DFT results

Ni6Au3ZnCu2 [C2/m, no. 12] by DFT (PBEsol) => K0 194 GPa
CaMg3Bi2N6 [P1, no. 1] by DFT (PBEsol) => K0 100 GPa
HfTeH2 [R3m, no. 160] by PET-OMAD-S (machine-learned potential) => K0 93 GPa
WMoPt4 [P4/mmm] by SevenNet-l3i5 (machine-learned potential) => K0 259 GPa
La2Au2SbP [P3m1, no. 156] by PET-OMat-S (machine-learned potential) => K0 75 GPa
SnPtSe4 [Imma, no. 74] by PET-OMAD-S (machine-learned potential) => K0 35 GPa
MnPdNi2 [P4/mmm, no. 123] by HSE06 hybrid DFT (remark: doubtful: it relaxed to a cell whose proportions differ from the given one's by over 8%) => K0 128 GPa
TiNb2Mo5 [I4/mmm, no. 139] by PET-OMAD-S (machine-learned potential) => K0 208 GPa
MoZr2C3 [P3m1, no. 156] by PET-OMat-S (machine-learned potential) => K0 157 GPa
ordered CaI0.5Cl1.5 [Cm, no. 8] by rVV10 => K0 17 GPa
CdSbAs [P3m1, no. 156] by HSE06 hybrid DFT => K0 38 GPa
PdPt2Te3Se3 [R3] by MACE-MPA-0 (machine-learned potential) => K0 59 GPa
AgIr2Cu [P4/mmm, no. 123] by PET-OMat-S (machine-learned potential) => K0 190 GPa
MoWRh4Cu2 [Cmmm] by PET-MAD-S 1.6 (machine-learned potential) => K0 235 GPa
Be2ZnCdS4 [Pm, no. 6] by MACE-MPA-0 (machine-learned potential) => K0 72 GPa
Na3CdH5 [I4/mcm, no. 140] by MACE-MPA-0 (machine-learned potential) => K0 21 GPa
Na2LiOCl [P4/mmm] by DFT (PBEsol) => K0 41 GPa
MoW2N3 [R32, no. 155] by HSE06 hybrid DFT => K0 414 GPa
K2Na2Mg3ZnP4 [Fmm2, no. 42] by PET-MAD-S 1.6 (machine-learned potential) => K0 32 GPa
Ta2Fe2Ir3Rh [Fmmm] by MACE-MPA-0 (machine-learned potential) => K0 278 GPa
Sr2CaZn2P4 [C2/m, no. 12] by MACE-MPA-0 (machine-learned potential) => K0 57 GPa
Y6Pt3Al2Ga [C2] by PET-OMat-S (machine-learned potential) => K0 76 GPa
Y2SbTe [R-3m, no. 166] by PET-MAD-S 1.6 (machine-learned potential) => K0 58 GPa
Na2YScSe4 [P2/m, no. 10] by HSE06 hybrid DFT => K0 43 GPa
Ti5Rh3 [Im-3m, no. 229] by DFT (PBEsol) => K0 186 GPa
WPd3 [P6_3/mmc, no. 194] by MACE-MPA-0 (machine-learned potential) => K0 212 GPa
SrRh2B2N [I4/mmm, no. 139] by DFT (PBEsol) => K0 192 GPa
Au2NiSn [P4/mmm, no. 123] by MACE-MPA-0 (machine-learned potential) => K0 112 GPa
Pt2AgAu5 [I4/mmm] by HSE06 hybrid DFT => K0 164 GPa
Ca2AgZn3 [R-3m] by MACE-MPA-0 (machine-learned potential) => K0 46 GPa
Ca2AgInS4 [Cm, no. 8] by DFT (PBEsol) => K0 29 GPa
Ti2Pt2InSb [I-42d, no. 122] by PET-OMat-S (machine-learned potential) => K0 129 GPa